Tl2ICl (space group Pm)
functional: HSE
calculated band-gap energy: 2.4 eV

ZrTiBSe (space group P-6m2)
functional: LAK
density of states within about 0.2 eV of the Fermi energy: 0.469 states/eV per atom

Ta2VN3 (space group Cm)
functional: r²SCAN+SOC
heat of formation: -1.3 eV/atom

Al3NP2 (space group P6_3mc), under 2.5 GPa pressure
functional: HSEsol
calculated band-gap energy: 0.9 eV

ordered Mg0.25Cd0.75Se0.25Te0.75 (space group P3m1), [11-20] axis strained uniaxially by -0.75%
functional: r²SCAN
strain energy: 0.227 meV per atom
tension-positive uniaxial stress: -0.294 GPa

BiSe2S3F (space group P1)
functional: rVV10
atomic volume: 25 Å³ per atom

Au2Zn (space group I4/mmm)
functional: optB86b-vdW
remark: doubtful: it includes the strain energy of another functional's geometry
heat of formation: -0.2 eV/atom

TiPtCu4 (space group F-43m)
functional: SG4
density of states within about 0.2 eV of the Fermi energy: 0.402 states/eV per atom

In2ScAsS3 (space group Cm)
functional: GGA-PBEsol
bulk modulus B0: 22 GPa

SnPt2S4Se2 (space group P3m1), +3% [1-100] uniaxial strain, lateral dimensions fixed
functional: rVV10
lowest q = 0 optical phonon frequency ν_opt (minus sign if imaginary): 22.21 cm-1

Bi12SnO20 (space group I23), [111] axis strained uniaxially by -3.6%
functional: HSE
atomic volume: 16 Å³ per atom

Pt2Cu3 (space group R-3m)
functional: MEAM (force field)
lowest q = 0 optical phonon frequency ν_opt (minus sign if imaginary): 43.06 cm-1

Ba2MgCd3Ge4 (space group C222), -0.5% biaxial strain in the (001) plane
functional: vdW-DF-C09
calculated band-gap energy: 0.0 eV

Cr3MnAl2 (space group P4mm)
functional: r²SCAN
lowest q = 0 optical phonon frequency ν_opt (minus sign if imaginary): 164.8 cm-1

HfTiNbN3 (space group I4mm)
functional: WC
remark: doubtful: it includes the strain energy of another functional's geometry
heat of formation: -1.6 eV/atom

ordered In0.5Al0.5Sb0.25As0.75 (space group Cm)
functional: r²SCAN+SOC
atomic volume: 27 Å³ per atom

ZrAuCl6 (space group P-1), -3% (010) biaxial strain, out-of-plane dimension fixed
functional: rVV10
density of states within about 0.2 eV of the Fermi energy: 0.575 states/eV per atom
strain energy: 13.01 meV per atom
⟨σ∥⟩ (tension positive): -2.987 GPa

ordered In0.5Ga0.5As0.25Sb0.5P0.25 (space group Pm)
functional: HSE
remark: doubtful: the gap is so narrow that the bands may be inverted
electron effective mass m*: 0.04 m₀

ordered Ba0.5Sr0.5Ta2O6 (space group P2/m)
functional: SOGGA
remark: doubtful
directional harmonic mean hole mass ⟨1/mh*⟩⁻¹: 1.688 m₀

BaPdZn2 (space group R-3m)
functional: HSE
atomic volume: 25 Å³ per atom

RbH2SeI (space group Pmma)
functional: r²SCAN
electron effective mass m*: 0.39 m₀

Ge11C (space group P3m1)
functional: r²SCAN+SOC
atomic volume: 21 Å³ per atom

MgHgSn2P4 (space group I-4)
functional: MACE-MPA-0 (machine-learned potential)
Voigt–Reuss–Hill shear modulus: 19.83 GPa
Young's modulus (Voigt–Reuss–Hill average): 54.08 GPa
C11: 84.54 GPa
C12: 57.26 GPa
C13: 57.19 GPa
C33: 83.98 GPa

TaNb5N6 (space group R32)
functional: HSE
density of states within about 0.4 eV of the Fermi energy: 0.041 states/eV per atom

CoPd7 (space group Fm-3m)
functional: r²SCAN
lowest q = 0 optical phonon frequency ν_opt (minus sign if imaginary): 78.79 cm-1

cesium hexafluoroosmate(V) (space group R-3m), +1.2% [1-100]/[11-20] shear strain
functional: r²SCAN+D3(BJ)
net magnetization: 0.4 μB/atom

C2Cl4S2 (space group P2_1/c), under 6 GPa pressure
functional: GW (G0W0@HSE06)
calculated smallest direct gap: 5.066 eV

ordered ZnS0.25Se0.25Te0.5 (space group Cm)
functional: PET-OMat-S (machine-learned potential)
remark: without LO-TO splitting
highest Γ-point phonon frequency: 277 cm-1

Lu2Sc4TaO12 (space group P1)
functional: GGA-PBEsol
remark: doubtful: the average over energy may be far from the value at the Fermi level itself, and can even change the other way
density of states within about 0.4 eV of the Fermi energy: 0.554 states/eV per atom

trigonal selenium
functional: HSE06+D3(BJ)
calculated band-gap energy: 1.5 eV
measured: band gap = 1.74 eV (hexagonal, 300 K)

MgLaPt2P2 (space group P-3m1)
functional: GGA-PBEsol
heat of formation: -1.1 eV/atom

lead hexafluorozirconate (space group Fm-3m)
functional: GGA-PBEsol
remark: without LO-TO splitting
highest Γ-point phonon frequency: 606 cm-1